DFT results

1. diamond cubic Si (Fd-3m), Ni on Si's site, charge -2, spin 1, about C3v symmetry, nucleus: Si with 4 Si at 2.36 to 2.37 Å, 3.8 Å from the atom with the most spin, mean of 6 alike: hybrid DFT (HSE06) (remark: the isotropic part lacks core polarization) isotropic ²⁹Si hyperfine coupling a -13.7 MHz, axial ²⁹Si hyperfine coupling b (A∥ = a + 2b) -1.42 MHz
2. 3C-SiC (F-43m), O on C's site next to a vacancy of C, 3C polytype, charge +1, spin 1/2, about Cs symmetry, nucleus: Si with 3 C at 1.87 to 1.91 Å and 1 Si at 2.63 Å, with the most spin, mean of 2 alike: PBEsol on HSE06 geometries (remark: the isotropic part lacks core polarization) isotropic ²⁹Si hyperfine coupling a -166 MHz, axial ²⁹Si hyperfine coupling b (A∥ = a + 2b) -22.6 MHz
3. alpha-quartz SiO2 (P3221), Al on Si's site next to interstitial H, charge -1, spin 1/2, about C1 symmetry, nucleus: Si with 4 O at 1.57 to 1.63 Å, 3.52 Å from the atom with the most spin: hybrid DFT (HSE06) (remark: this charge is never the stable one; the isotropic part lacks core polarization) isotropic ²⁹Si hyperfine coupling a -6.30 MHz, axial ²⁹Si hyperfine coupling b (A∥ = a + 2b) -0.72 MHz
4. β-Si₃N₄, silicon-on-nitrogen antisite defect, charge 0, spin 1/2, on the N site with 3 Si at a mean 1.73 Å, about C3h symmetry, nucleus: Si with 3 N at 1.72 to 1.73 Å and 1 Si at 2.12 Å, 2.12 Å from the atom with the most spin, mean of 3 alike: PBEsol on HSE06 geometries (remark: this charge is never the stable one; the isotropic part lacks core polarization) isotropic ²⁹Si hyperfine coupling a 25.6 MHz, axial ²⁹Si hyperfine coupling b (A∥ = a + 2b) 1.58 MHz